Off-center C on Al's site in Al3Pd2 (P-3m1) (Wyckoff position 1a of Al) was studied in RPBE (remark: not checked against measurements), where its formation energy relative to the most stable C site in the extreme Pd-rich limit, where a native defect has zero formation energy equals 2.03 eV, its formation energy relative to the most stable C site in the extreme Al-rich limit, where a native defect has zero formation energy equals 3.45 eV and its defect formation energy relative to the lowest-energy C site, with chemical potentials halfway between their extremes equals 2.72 eV.